{"formula": "bare Ir(111) surface", "case": "surface Ir atom (bonded to 9 Ir, and to 2 C of the adsorbate; 0.2 Å above the adsorbate-free surface's top heavy atom) beside intact adsorbed acetylacetone (enol), at a coverage of 0.98/nm²", "xc": "r2SCAN+rVV10", "minimum Ir–Ir bond length [Å]": 2.67, "longest Ir–Ir bond length [Å]": 2.87, "Ir(surface)-C(adsorbate) bond distance [Å]": 2.17}